Formula & Symmetry & Case & Method & Remark & Result \\
\hline
tetragonal intermetallic MoRu$_{4}$Al$_{3}$ & I4/mmm & (100) slab, 10.6 Å film & HISS & - & work function 4.84 eV \\
orthorhombic pentaniobium trisilicide & Fmmm & silicon-site gold (site 2 of 3), 1 in 12 & r2SCAN+rVV10 & doubtful & substitution energy 2.35 eV \\
tetragonal hafnium vanadium carbide Hf$_{2}$VC$_{3}$ & I4/mmm & (110) slab, 4.5 Å film & rev-vdW-DF2 & - & density of states within about 0.2 eV of the Fermi level 0.376 states/eV per atom \\
Ir4Zn5 & I4/mmm & (110) surface, 16.9 Å film & PBEsol & - & surface energy 2.53 J/m2 \\
monoclinic K$_{2}$HOCl & P2$_{1}$/m & (010) slab, 8.3 Å film & r2SCAN+D3(BJ) & - & surface energy 0.39 J/m2 \\
trigonal strontium rhodium cobalt oxide SrRhCoO$_{6}$ & P312 & neutral strontium self-interstitial, 27-atom cell, from the pure elements & r2SCAN & - & defect formation energy -4.43 eV \\
Hf3Ti2C5 & Immm & neutral C vacancy (site 3 of 3), 30-atom cell, from the pure elements & PBEsol & - & defect formation energy 0.48 eV \\
Pd3Bi & Pmma & P substituting for Bi (site 2 of 2), 1 in 8 & HSE06 & - & density of states within about 0.4 eV of the Fermi level 0.353 states/eV per atom \\
monoclinic intermetallic Pd$_{2}$Au$_{6}$Al & C2/m & (100) slab, 14.1 Å film & HSE06 & - & work function 4.93 eV \\
Pt5Se7STe2 & P1 & middle pair & r2SCAN+D3(BJ) & - & density of states within about 0.4 eV of the Fermi level 0.245 states/eV per atom; interaction energy of the pair (negative for attraction) 0.033 eV \\
calcium metasilicate-walstromite & - & calcium-site silver (site 1 of 3), 1 in 6 & r2SCAN & - & net spin moment of the cell 1 μB; largest spin moment on one atom 0.526 μB \\
cubic zinc nickel selenide Zn$_{5}$NiSe$_{8}$ & F$\bar{4}$3m & - & TM & - & density of states within about 0.4 eV of the Fermi level 0.722 states/eV per atom \\
Cd2HgSeTe2 & Cmc21 & Cl substituting for Se, 1 in 6 & PET-OMat-S (machine-learned potential) & - & substitution energy -0.66 eV \\
monoclinic Rb$_{5}$H$_{3}$Cl$_{2}$ & C2/m & (100) slab, 12.5 Å film & PET-OMAD-S (machine-learned potential) & - & surface energy 0.27 J/m2 \\
alpha-triniobium octabromide & - & nanosheet, 2 layers & rVV10 & - & density of states within about 0.2 eV of the Fermi level 0.490 states/eV per atom \\
tetragonal lead diselenide & I4/mcm & lead-site zirconium, 1 in 8 & r2SCAN & - & lattice constant a 6.431 Å; lattice constant c 7.671 Å; mean distance from the doped site to its 8 nearest neighbours 2.847 Å; change in volume per atom -3.097 % \\